Formula & Space group & Case & Theory & Surface energy σ [J m⁻²] \\
\hline
orthorhombic Au$_3$Hf & Pmmn & (021) surface & r2SCAN+rVV10 & 1.51 \\
triclinic Ba$_7$O$_{32}$Sr$_8$Ta & P1 & (111) surface & r²SCAN & 0.44 \\
monoclinic O$_8$Si$_2$V$_3$ & P2$_1$/c & (102) surface & r²SCAN & 1.04 \\
tetragonal CuFePt$_2$ & I4/mmm & (114) surface & r²SCAN & 2.16 \\
serpentine Ge$_2$H$_4$Ni$_3$O$_9$ & P31m & (10$\bar{1}$0) surface & r2SCAN+U+rVV10 & 1.74 \\
AgInMo2O8 & P2/c & (110) surface & r²SCAN & 0.53 \\
tetragonal Ga$_2$TbZn$_2$ & I4/mmm & (112) surface & r²SCAN & 1.21 \\
orthorhombic CdMg$_2$S$_4$Zn & Pmn2$_1$ & (010) surface & r2SCAN+rVV10 & 0.58 \\
Sc8C5 & R-3m & (0001) surface & r2SCAN+rVV10 & 1.56 \\
tetragonal LiY$_4$Zn$_3$ & I4/mmm & (116) surface & r²SCAN & 1.13 \\
tetragonal Al$_4$Lu$_2$RhSi$_2$ & I4/mmm & (100) surface & r²SCAN & 1.41 \\
orthorhombic BiCaPd & Pnma & (201) surface & r2SCAN+rVV10 & 0.91 \\